First-principles data

## cubic InP in F-43m, copper interstitial at the P-core 90-degree Shockley partial, Burgers vector 1/6⟨112⟩, line along ⟨110⟩, glide plane (111), core structure: glide set, with the double-period reconstruction, one defect per 16.7 Å of line
r²SCAN results
distance from Cu to its nearest atom (at the core, charge -1): 2.15 Å
Löwdin charge of Cu (at the core, charge -1): 0.69 e
distance of its best site from the core's centre (charge -1): 1.1 Å
excess Voronoi volume of its best site in the clean core (charge -1): -0.2 %